With r²SCAN, we obtain for Sn4SSe3 in P4/mmm a density of 5.801 g/cm³, a mean distance to the nearest neighbour of 2.954 Å, a lattice constant a of 4.224 Å, a lattice constant c of 11.94 Å and a mean distance from the Sn site to its 6 nearest neighbours of 2.986 Å.

Calculations on Pb2Hf2N3F3 in Pmmm (under 16 GPa pressure) with PBE yield a calculated band gap of 0.00 eV.